First-principles data

[HSE06 hybrid DFT] SnPtS4, nanosheet: electron affinity = 4.64 eV
[DFT (PBEsol)] ordered TiSn0.5Si0.5O4 [Pmmm, No. 47]: hole mass (harmonic mean over directions) = 1.864 m_e
[PET-OMat-S (machine-learned potential)] ordered In0.25Al0.75P0.25Sb0.25As0.5 [Amm2, No. 38]: formation energy = -0.30 eV/atom
[DFT-LDA] Cd2VAsO7 [C2/m, No. 12], shear strain of +3.6% between the [100] and [010] directions: mean distance to the nearest neighbour = 1.783 Å, shortest distance from Cd to its first shell of neighbours = 2.176 Å, longest distance from Cd to its first shell of neighbours = 2.347 Å